Simulation summary

Compound; Space group; System; Functional; Result
tetragonal Li3Ti5; P4/mmm; -; hybrid DFT (HSE06); atomic volume 18.3 Å³/atom
trigonal Cd3MgSSe3; P3m1; under biaxial strain of -4.5% in the (0001) plane, other dimensions fixed; BLYP; calculated E_g^dir 1.062 eV
Nb5B6; Cmmm; -; CHGNet 0.3.0 (machine-learned potential); atomic volume 11.0 Å³/atom
Sr2HfSnO6; Fm-3m; at 10 GPa; MACE-MPA-0 (machine-learned potential); atomic volume 13.2 Å³/atom